DFT results

Task: estimate the PBEsol ΔSCF on r2SCAN+rVV10 geometries result for a Ga atom (in C2H6Ga; bonded to 2 C, and to 2 O of the surface) of the adsorbed product of the step O-H* + GaMe3 → O-GaMe2* + CH4 on hydroxylated wurtzite ZnO(0001) (5.6 bridging OH/nm²) (coverage 0.92 per nm²) (remark: its lab check passed, but had no case like this; the slab has an unscreened polarization field; the slab's own field lowers the top's lines by roughly 0.2 eV against the substrate's; its calibration, in a metal, may not carry over; the product may have lower forms).
Answer: core-level Ga 2p3/2 binding energy (from the vacuum level of the adsorbate-free surface, calibrated to one measured line) 1119.61 eV

Task: estimate the RPBE//r2SCAN+rVV10 result for the reaction 1/2 N2(g) → N(surface) on N-adsorbed Mo(100) (θ = 15.2 N/nm², initially adsorbate-free surface) (0.79 nm² cell) (remark: r2SCAN+rVV10 missed its lab check; a rebuilt layer, which a real surface needn't reach; r2SCAN+rVV10's magnetism here may be an artefact).
Answer: mean reaction energy (from zero up to this coverage) -0.97 eV and mean reaction energy (from 10.1 per nm² up to this coverage) 0.16 eV

Q: What does PBEsol on rescaled r2SCAN geometries give for a free-standing 1.11 nm thick (111) film of Ir (Fm-3m) (5 atomic layers, with 7.8 H atoms/nm² adsorbed in an ordered layer on the top face) (remark: this method missed its lab check on elements' work functions)?
A: The work function (mean of the top and bottom faces) is 5.57 eV.

Q: What does rev-vdW-DF2 give for the reaction Rh(acac)3* + O* → Rh(acac)2* + CH3C(O)2CHC(CH3)O* on Rh(111) precovered with 5.1 O per nm² (1.57 nm² cell, acac: acetylacetonate) (remark: this method missed its lab check on clean surfaces' barriers; the barrier may be too low, as DFT didn't follow the whole path; DFT didn't follow the whole path)?
A: The activation barrier from the separately adsorbed reactants is 1.75 eV.